According to r²SCAN, La₂YScO₆ (P2₁/c) (remark: doubtful: it includes the strain energy of another functional's geometry) has an energy of mixing from LaScO3 and LaYO3 in the Pnma structure of 12.17 meV/atom. At the PBEsol level, La₄Y₃ScO₁₂ (P-1) shows an energy of mixing from LaScO3 and LaYO3 in the Pnma structure of 10.11 meV/atom.